crystal	space group	method	result
Th4PdPt3	Pmm2, No. 25	r²SCAN	Pt 5d orbital occupancy per atom 8.7; Pt 5d-band center vs. EF (occupied states) -4.06 eV
Ni2SiP	P2_1/c, No. 14	r²SCAN	Ni 3d orbital occupancy per atom 8.8; Ni 3d-band center vs. EF (occupied states) -3.04 eV; Si 3p orbital occupancy per atom 2.9; Si 3p-band center vs. EF (occupied states) -4.63 eV; P 3p orbital occupancy per atom 3.7; P 3p-band center vs. EF (occupied states) -5.20 eV
Ca6Ag5Ge	Cmmm, No. 65	r²SCAN	Ag 4d orbital occupancy per atom 9.9; Ag 4d-band center vs. EF (occupied states) -5.00 eV; Ge 4s orbital occupancy per atom 1.8; Ge 4s-band center vs. EF (occupied states) -7.94 eV; Ge 4p orbital occupancy per atom 4.2; Ge 4p-band center vs. EF (occupied states) -1.52 eV
Cu3Au-type MnZn3	-	r²SCAN	Mn 3d orbital occupancy per atom 5.9; Mn 3d-band center vs. EF (occupied states) -2.87 eV; Zn 3d orbital occupancy per atom 10; Zn 3d-band center vs. EF (occupied states) -7.74 eV
MnGaAlO4	Cmcm, No. 63	r2SCAN+U	Al 3p orbital occupancy per atom 0.7; normalized first moment of the occupied Al 3p projected density of states about the VBM -4.91 eV; O 2p orbital occupancy per atom 5.1; normalized first moment of the occupied O 2p projected density of states about the VBM -4.02 eV
ZrNi6Ga	P4/mmm	r²SCAN	Ga 4p orbital occupancy per atom 2.6; Ga 4p-band center vs. EF (occupied states) -4.33 eV
BiCd4O(BO3)3	Cm, No. 8	r²SCAN	Bi 6s orbital occupancy per atom 1.8; normalized first moment of the occupied Bi 6s projected density of states about the VBM -8.28 eV; Bi 6p orbital occupancy per atom 1.2; normalized first moment of the occupied Bi 6p projected density of states about the VBM -4.18 eV; Cd 4d orbital occupancy per atom 9.9; normalized first moment of the occupied Cd 4d projected density of states about the VBM -6.83 eV
Y2NiPd3Al4	P-4m2, No. 115	r²SCAN	Y 4d orbital occupancy per atom 1.9; Y 4d-band center vs. EF (occupied states) -2.31 eV; Ni 3d orbital occupancy per atom 8.9; Ni 3d-band center vs. EF (occupied states) -1.86 eV; Pd 4d orbital occupancy per atom 9.3; Pd 4d-band center vs. EF (occupied states) -3.94 eV
Y2Ti4Cu3N3	C2/c	r²SCAN	Y 4d orbital occupancy per atom 2.1; Y 4d-band center vs. EF (occupied states) -2.53 eV; Ti 3d orbital occupancy per atom 2.7; Ti 3d-band center vs. EF (occupied states) -2.39 eV; Cu 3d orbital occupancy per atom 9.7; Cu 3d-band center vs. EF (occupied states) -3.12 eV
BaZnTeO5	C2/c, No. 15	r²SCAN	Te 5p orbital occupancy per atom 1.2; normalized first moment of the occupied Te 5p projected density of states about the VBM -5.42 eV; O 2p orbital occupancy per atom 5.2; normalized first moment of the occupied O 2p projected density of states about the VBM -2.20 eV
Ag3AuSeS	I2_13, No. 199	r²SCAN	S 3p orbital occupancy per atom 4.9; normalized first moment of the occupied S 3p projected density of states about the VBM -3.43 eV
LaAu2InSn	P4/nmm, No. 129	r²SCAN	La 5d orbital occupancy per atom 2.1; La 5d-band center vs. EF (occupied states) -2.21 eV; La 4f orbital occupancy per atom 0.2; La 4f-band center vs. EF (occupied states) -1.62 eV; Au 5d orbital occupancy per atom 9.6; Au 5d-band center vs. EF (occupied states) -5.05 eV
K2Sb(SO4)F3	P2_12_12_1, No. 19	r²SCAN	S 3p orbital occupancy per atom 1.2; normalized first moment of the occupied S 3p projected density of states about the VBM -5.90 eV; O 2p orbital occupancy per atom 4.9; normalized first moment of the occupied O 2p projected density of states about the VBM -2.70 eV; F 2p orbital occupancy per atom 5.7; normalized first moment of the occupied F 2p projected density of states about the VBM -3.36 eV
CsCo2Se3	Cmcm, No. 63	r2SCAN+rVV10	Cs 5p orbital occupancy per atom 6.0; Cs 5p-band center vs. EF (occupied states) -8.60 eV; Co 3d orbital occupancy per atom 7.5; Co 3d-band center vs. EF (occupied states) -3.14 eV; Se 4p orbital occupancy per atom 4.7; Se 4p-band center vs. EF (occupied states) -3.20 eV
YbNiIn4	Cmcm	r²SCAN	In 5s orbital occupancy per atom 1.0; In 5s-band center vs. EF (occupied states) -5.70 eV; In 5p orbital occupancy per atom 2.0; In 5p-band center vs. EF (occupied states) -3.26 eV
Y2Rh5GeB2	P4/mbm	r²SCAN	Ge 4p orbital occupancy per atom 2.8; Ge 4p-band center vs. EF (occupied states) -3.85 eV; B 2p orbital occupancy per atom 2.4; B 2p-band center vs. EF (occupied states) -4.23 eV